First-principles data

DFT (r2SCAN) run on Zr₃O₃N₂ (Cm, monoclinic) finished: highest linear electro-optical (Pockels) coefficient = 2.59 pm/V, (n³r)_max = 33.8 pm/V, maximum n³r/ε with ε along the applied field = 1.75 pm/V
PBEsol + spin-orbit coupling run on A15 Zr3Au (Pm-3n) finished: superconducting gap Δ = 0.49 meV, superconducting gap spread = 35 %, London penetration length = 67 nm, SC coherence length (ξ) = 82 nm, γ (with electron-phonon mass enhancement) = 17 mJ/(K² mol of formula units), density of states at the Fermi level for both spins = 1.09 per eV per atom
HSE06 + spin-orbit coupling run on ZnCu₂Sr₂O₂Se₂ (I4/mmm, tetragonal), n-type carriers finished: thermoelectric power at 900 K and a carrier density of 1e+18 cm⁻³ = -429 uV/K, thermoelectric power at 900 K and a carrier density of 1e+19 cm⁻³ = -237 uV/K, thermoelectric power at 900 K and a carrier density of 1e+20 cm⁻³ = -87 uV/K
DFT (r2SCAN) run on MgHg2CdSe4 (I-42m) finished: fixed-lattice dE_VBM/dT at 300 K = 0.11 meV/K, VBM ZPR (fixed lattice) = 31 meV, valence band edge shift at 300 K (fixed lattice) = 51 meV
HSE06 + spin-orbit coupling run on AlGaCa₂O₅ (Ima2, orthorhombic), n-type carriers finished: thermoelectric power at 300 K and a carrier density of 1e+18 cm⁻³ = -390 uV/K, thermoelectric power at 300 K and a carrier density of 1e+19 cm⁻³ = -200 uV/K, thermoelectric power at 300 K and a carrier density of 1e+20 cm⁻³ = -62 uV/K
DFT (r2SCAN) run on Al₅CoSc (P4/mmm, tetragonal), at 300 kelvin (remark: metallic, and in good metals electrons carry most of the heat; the lattice part leaves out scattering by electrons, so may be too high) finished: electronic thermal conductivity from the Wiedemann–Franz law at 300 K = 68 W m⁻¹ K⁻¹, phonon thermal conductivity along the a axis = 14 W m⁻¹ K⁻¹, b-axis lattice thermal conductivity = 14 W m⁻¹ K⁻¹, κ_lat (c axis) = 11 W m⁻¹ K⁻¹
r2SCAN+rVV10 run on In₂Se₂S (C2/m, monoclinic), at 600 kelvin finished: frequency below which phonons contribute 50% of κL in 100 nm grains = 38 cm^-1, frequency below which phonons contribute 90% of κL in 100 nm grains = 87 cm^-1
r2SCAN + spin-orbit coupling run on TlBS₂ (R-3m, rhombohedral), holes finished: thermoelectric power at 600 K and a carrier density of 1e+18 cm⁻³ = 768 uV/K, thermoelectric power at 600 K and a carrier density of 1e+19 cm⁻³ = 569 uV/K, thermoelectric power at 600 K and a carrier density of 1e+20 cm⁻³ = 371 uV/K, thermoelectric power at 600 K and a carrier density of 1e+21 cm⁻³ = 172 uV/K